Simulation summary

amorphous HfO2 surface with an OH density of 6.7 nm⁻², reaction [C6H6N]* + LaCp3 → C5H5* + [C6H6N]La(C5H5)2 (LaCp3 = tris(cyclopentadienyl)lanthanum) at a full inhibitor layer of aniline (bound by aniline + OH* → C6H6N* + H2O; 4.2 per nm²), slab cell with a surface area of 1.19 nm² | HSE06-D3(BJ)//r²SCAN+rVV10 (remark: not checked against measurements; one patch of a glass that a learned potential made) | reaction energy (from the separated reactants to the adsorbed products) 0.39 eV | reaction energy (from the separated reactants to the separated products) 1.98 eV